Simulation summary

gas-phase addition Mo((CH3)3CN)2Cl2 + HCl → Mo((CH3)3CNH)((CH3)3CN)Cl3 by transition-state theory with Eckart tunneling on ωB97M-V//ωB97X-D3(BJ) (remark: not checked against measurements; may be far slower at low pressure) => log10(k∞/cm³ molecule⁻¹ s⁻¹) at 100 °C -15.6, log10(k∞/cm³ molecule⁻¹ s⁻¹) at 200 °C -15.2, log10(k∞/cm³ molecule⁻¹ s⁻¹) at 300 °C -14.9, log10(k∞/cm³ molecule⁻¹ s⁻¹) at 400 °C -14.7
Cu(iPr-amd) + Cl → Cu(CH3CH(CH3)NC(CH2)NCH(CH3)CH3) + HCl in the gas phase, iPr-amd: N,N'-diisopropylacetamidinate by transition-state theory with Eckart tunneling on PBE0-D3(BJ)//ωB97X-D3(BJ) (remark: not checked against measurements; a lower saddle may exist; the pair may be trapped as a complex) => log10(k∞/cm³ molecule⁻¹ s⁻¹) at 100 °C -9.4, log10(k∞/cm³ molecule⁻¹ s⁻¹) at 200 °C -9.4, log10(k∞/cm³ molecule⁻¹ s⁻¹) at 300 °C -9.4, log10(k∞/cm³ molecule⁻¹ s⁻¹) at 400 °C -9.4
gas-phase ligand exchange TaCp(CO)4 + AlCl3 → TaCl(CO)4 + AlCpCl2 by transition-state theory with Eckart tunneling on r²SCAN-D4//ωB97X-D3(BJ) (remark: not checked against measurements) => log10(k∞/cm³ molecule⁻¹ s⁻¹) at 100 °C -27.1, log10(k∞/cm³ molecule⁻¹ s⁻¹) at 200 °C -23.3, log10(k∞/cm³ molecule⁻¹ s⁻¹) at 300 °C -21.5, log10(k∞/cm³ molecule⁻¹ s⁻¹) at 400 °C -20.6
vapor-phase abstraction reaction of Sn(CH3)4 with hydrogen atoms producing Sn(CH2)(CH3)3 and H2 by transition-state theory with Eckart tunneling on ωB97M-V//ωB97X-D3(BJ) => log10(k∞/cm³ molecule⁻¹ s⁻¹) at 100 °C -15.3, log10(k∞/cm³ molecule⁻¹ s⁻¹) at 200 °C -14.2, log10(k∞/cm³ molecule⁻¹ s⁻¹) at 300 °C -13.5, log10(k∞/cm³ molecule⁻¹ s⁻¹) at 400 °C -12.9
gas-phase reaction Ti(OH)Br3 + H2O → Ti(OH)2Br2 + HBr by transition-state theory with Eckart tunneling on r²SCAN-D4//ωB97X-D3(BJ) (remark: the same calculation in ωB97M-V missed its lab check on rates) => log10(k∞/cm³ molecule⁻¹ s⁻¹) at 100 °C -17.3, log10(k∞/cm³ molecule⁻¹ s⁻¹) at 200 °C -16.5, log10(k∞/cm³ molecule⁻¹ s⁻¹) at 300 °C -16.0, log10(k∞/cm³ molecule⁻¹ s⁻¹) at 400 °C -15.5
the gas-phase protolysis SiHFI2 + HF → SiF2I2 + H2 by transition-state theory with Eckart tunneling on PW6B95-D3(BJ)//ωB97X-D3(BJ) (remark: the same calculation in ωB97M-V missed its lab check on rates) => log10(k∞/cm³ molecule⁻¹ s⁻¹) at 100 °C -31.5, log10(k∞/cm³ molecule⁻¹ s⁻¹) at 200 °C -27.7, log10(k∞/cm³ molecule⁻¹ s⁻¹) at 300 °C -25.2, log10(k∞/cm³ molecule⁻¹ s⁻¹) at 400 °C -23.4
the gas-phase protolysis MoF6 + HBr → MoBrF5 + HF by transition-state theory with Eckart tunneling on PBE0-D3(BJ)//ωB97X-D3(BJ) (remark: the same calculation in ωB97M-V missed its lab check on rates; part of the path wasn't followed, so the barrier may be higher) => log10(k∞/cm³ molecule⁻¹ s⁻¹) at 100 °C -25.2, log10(k∞/cm³ molecule⁻¹ s⁻¹) at 200 °C -22.6, log10(k∞/cm³ molecule⁻¹ s⁻¹) at 300 °C -20.8, log10(k∞/cm³ molecule⁻¹ s⁻¹) at 400 °C -19.6
gas-phase insertion pathway from Si(CH3)4 + GeH2 to CH3GeH2Si(CH3)2CH3 by transition-state theory with Eckart tunneling on ωB97M-V//ωB97X-D3(BJ) (remark: this method missed its lab check on rates; may be far slower at low pressure) => log10(k∞/cm³ molecule⁻¹ s⁻¹) at 100 °C -24.6, log10(k∞/cm³ molecule⁻¹ s⁻¹) at 200 °C -22.3, log10(k∞/cm³ molecule⁻¹ s⁻¹) at 300 °C -20.8, log10(k∞/cm³ molecule⁻¹ s⁻¹) at 400 °C -19.7
gas-phase reaction SiH(CH3)3 + PH3 → CH3Si(CH3)2PH2 + H2 by transition-state theory with Eckart tunneling on PW6B95-D3(BJ)//ωB97X-D3(BJ) (remark: the same calculation in ωB97M-V missed its lab check on rates) => log10(k∞/cm³ molecule⁻¹ s⁻¹) at 100 °C -46.7, log10(k∞/cm³ molecule⁻¹ s⁻¹) at 200 °C -39.9, log10(k∞/cm³ molecule⁻¹ s⁻¹) at 300 °C -35.2, log10(k∞/cm³ molecule⁻¹ s⁻¹) at 400 °C -31.9
gas-phase reaction TiBr3I + HI → TiBr2I2 + HBr by transition-state theory with Eckart tunneling on ωB97M-V//ωB97X-D3(BJ) (remark: this method missed its lab check on rates) => log10(k∞/cm³ molecule⁻¹ s⁻¹) at 100 °C -23.5, log10(k∞/cm³ molecule⁻¹ s⁻¹) at 200 °C -21.3, log10(k∞/cm³ molecule⁻¹ s⁻¹) at 300 °C -19.7, log10(k∞/cm³ molecule⁻¹ s⁻¹) at 400 °C -18.6
gas-phase insertion SiH(N(CH3)2)3 + GeH2 → CH3N(CH3)Si(GeH3)(N(CH3)2)N(CH3)CH3 by transition-state theory with Eckart tunneling on ωB97M-V//ωB97X-D3(BJ) (remark: this method missed its lab check on rates; overstated, as the saddle lies below the reactants; may be far slower at low pressure) => log10(k∞/cm³ molecule⁻¹ s⁻¹) at 100 °C -10.6, log10(k∞/cm³ molecule⁻¹ s⁻¹) at 200 °C -11.5, log10(k∞/cm³ molecule⁻¹ s⁻¹) at 300 °C -12.0, log10(k∞/cm³ molecule⁻¹ s⁻¹) at 400 °C -12.3
vapor-phase addition reaction between Ta((CH3)3CN)(N(CH3)2)3 and SiH4 that yields Ta((CH3)3CNH)(N(CH3)2)3(SiH3) by transition-state theory with Eckart tunneling on ωB97M-V//ωB97X-D3(BJ) (remark: not checked against measurements; may be far slower at low pressure) => log10(k∞/cm³ molecule⁻¹ s⁻¹) at 100 °C -30.1, log10(k∞/cm³ molecule⁻¹ s⁻¹) at 200 °C -26.6, log10(k∞/cm³ molecule⁻¹ s⁻¹) at 300 °C -24.3, log10(k∞/cm³ molecule⁻¹ s⁻¹) at 400 °C -22.6